DFT results

At the optB88-vdW//r2SCAN+rVV10 level, the reaction HfCp(OMe)3 → C8H13HfO3* + H* (by C-H scission; HfCp(OMe)3 = (cyclopentadienyl)trimethoxohafnium) at a full inhibitor layer of butanethiol (bound by BuSH → C4H9S* + ½ H2; 6.1 per nm²), less one molecule per cell, on clean tungsten (110) surface (A = 1.48 nm² per cell) (remark: not checked against measurements; an unconfirmed saddle; the inhibitors move aside, over an unknown barrier; the reference layer relaxed to a lower form) shows an apparent activation energy relative to the separated reactants of 1.45 eV, an activation barrier from the adsorbed state of 2.41 eV and a ΔE_TS, inhibited minus uninhibited surface, each at its best site of 3.89 eV.
According to transition-state theory on rev-vdW-DF2//r2SCAN+rVV10, (dimethylamino)dimethyl(octyl)silane adsorbed on amorphous HfO2 surface bearing 6.7 OH groups per nm² (A = 2.39 nm² per cell) (remark: not checked against measurements; includes a rearrangement of the surface; one patch of a glass that a learned potential made) has an Arrhenius activation energy for molecular desorption (250 °C) of 1.48 eV, a log10 of the first-order rate constant for molecular desorption in s⁻¹ at 150 °C of 2.6, a log10 of the first-order rate constant for molecular desorption in s⁻¹ at 250 °C of 6.0, a log10 of the first-order rate constant for molecular desorption in s⁻¹ at 350 °C of 8.3 and a log10 of the first-order rate constant for molecular desorption in s⁻¹ at 450 °C of 9.9.
At the transition-state theory on optB88-vdW//r2SCAN+rVV10 level, the reaction Ru(EtCp)2 → Ru(EtCp)* + EtCp* (Ru(EtCp)2 = bis(ethylcyclopentadienyl)ruthenium) at a full inhibitor layer of (dimethylamino)trimethylsilane (bound by SiMe3(NMe2) → SiC5H14N* + ½ H2; 1.9 per nm²) on clean copper (110) surface (at a gas pressure of 10 Pa, in a 1.08 nm² simulation cell) (remark: not checked against measurements; a surface atom is drawn up, over an unknown barrier; from a constrained structure, not a true saddle; the inhibitors move aside, over an unknown barrier; with estimated vibrations) shows a log10 k_fwd (k_fwd in s⁻¹, adsorbed reactant) at 250 °C of -21.4.
At the transition-state theory on rev-vdW-DF2//r2SCAN+rVV10 level, the reaction [C4H12NSi]* + CoCp(CO)2 → [C4H12NSi]Co(C5H5)(CO)* + CO (CoCp(CO)2 = dicarbonyl(cyclopentadienyl)cobalt) at a full inhibitor layer of bis(dimethylamino)dimethylsilane (bound by SiMe2(NMe2)2 + H* → SiC4H12N* + C2H7N; 2.1 per nm²), less one molecule per cell, on amorphous SiO2 surface bearing 4.1 OH groups per nm² (at a gas pressure of 10 Pa, in a 1.45 nm² simulation cell) (remark: not checked against measurements; one patch of a glass that a learned potential made; the reference layer relaxed to a lower form; the slab has a lower form; with estimated vibrations) shows an Arrhenius activation energy of the reaction from the adsorbed state at 250 °C of 1.86 eV, a log10 k_fwd (k_fwd in s⁻¹, adsorbed reactant) at 250 °C of -5.1, a log10(k_−1/s⁻¹) for the reverse step at 250 °C of 11.2 and a log10 of the reactive uptake coefficient at 250 °C of -17.7.